{"formula": "cubic Y2O3", "sg": "Ia-3", "case": "Sb on Y's site, charge -3, spin 1/2, on the Y site with 6 O at a mean 2.28 Å, about C2 symmetry, nucleus: Y with 6 O at 2.19 to 2.35 Å, 5.85 Å from the atom with the most spin, mean of 2 alike", "xc": "HSE06", "remark": "this charge is never the stable one; the isotropic part lacks core polarization", "A_iso(⁸⁹Y) [MHz]": -4.06, "anisotropic ⁸⁹Y hyperfine parameter b (A∥ = a + 2b) [MHz]": -0.20}
{"formula": "o-hafnium oxide", "sg": "Pca21, no. 29", "case": "Ta-Y pair (TaHf–YHf), charge +1, spin 1/2, about C1 symmetry, nucleus: Y with 8 O at 2.18 to 3.04 Å, part of the defect, 2.37 Å from the atom with the most spin", "xc": "r2SCAN on HSE06 geometries", "remark": "the electron may be partly the host's own; the isotropic part lacks core polarization", "A_iso(⁸⁹Y) [MHz]": 1.58, "anisotropic ⁸⁹Y hyperfine parameter b (A∥ = a + 2b) [MHz]": -0.52}
{"formula": "HfZrO4", "sg": "Pc", "case": "Y on Hf's site next to interstitial H, polar orthorhombic phase, Hf and Zr in alternate (001) planes, charge -1, spin 1/2, about C1 symmetry, nucleus: Y with 7 O at 2.16 to 2.38 Å and 1 H at 2.41 Å, part of the defect, 3.39 Å from the atom with the most spin", "xc": "r2SCAN on HSE06 geometries", "remark": "hardly checked against measurements for such a metal; this charge is never the stable one; the isotropic part lacks core polarization", "A_iso(⁸⁹Y) [MHz]": 2.81, "anisotropic ⁸⁹Y hyperfine parameter b (A∥ = a + 2b) [MHz]": -0.58}
{"formula": "α-alumina", "sg": "R-3c, no. 167", "case": "C-Y pair (CO–YAl), charge -1, spin 1/2, about C1 symmetry, nucleus: Y with 5 O at 2.07 to 2.29 Å and 1 C at 2.20 Å, part of the defect, 2.2 Å from the atom with the most spin", "xc": "HSE06", "remark": "the isotropic part lacks core polarization", "A_iso(⁸⁹Y) [MHz]": -93.0, "anisotropic ⁸⁹Y hyperfine parameter b (A∥ = a + 2b) [MHz]": -10.9}